{"formula": "α-Al2O3", "case": "complex of a substitutional silicon impurity at the aluminum site and a substitutional silicon impurity at the aluminum site, charge -1, spin 1/2, about C3 symmetry, nucleus: Al with 6 O at 1.89 to 1.97 Å, 2.85 Å from the atom with the most spin", "xc": "HSE", "remark": "this charge is never the stable one; the isotropic part lacks core polarization", "²⁷Al isotropic hyperfine coupling constant [MHz]": -2.95, "axial part b of the aluminum-27 hyperfine interaction (A∥ = A_iso + 2b) [MHz]": 3.99}
{"formula": "wurtzite AlN", "case": "complex of a substitutional hafnium impurity at the aluminum site and a substitutional magnesium impurity at the aluminum site, charge +1, spin 1/2, about Cs symmetry, nucleus: Al with 4 N at 1.87 to 1.91 Å, 1.91 Å from the atom with the most spin", "xc": "r²SCAN on HSE06 geometries", "remark": "the isotropic part lacks core polarization", "²⁷Al isotropic hyperfine coupling constant [MHz]": -23.4, "axial part b of the aluminum-27 hyperfine interaction (A∥ = A_iso + 2b) [MHz]": 0.75}